Computed values

polar orthorhombic (Pca21) HfO2 with Sc on 6.25% of the cation sites and compensating vacancies on 1.56% of the O sites, clamped to the polar phase's (111) plane at -1% biaxial strain, in its own lowest orientation, one quasi-random Hf30Sc2O63 cell; r2SCAN+rVV10; effective CN of Sc: 6.3; average first-shell bond length of Sc: 2.128 angstrom; effective CN of Hf: 6.7; average first-shell bond length of Hf: 2.122 angstrom; effective CN of O: 3.4; average first-shell bond length of O: 2.121 angstrom